Within PBEsol, BaO₆SrTi₂ (No. 123) (+3% uniaxial strain along [001], other dimensions held) is found to have a mean nearest-neighbour distance of 2.145 angstrom, a minimum distance from Ba to its nearest neighbors of 2.787 angstrom and a longest Ba bond length in the first coordination shell of 2.879 angstrom.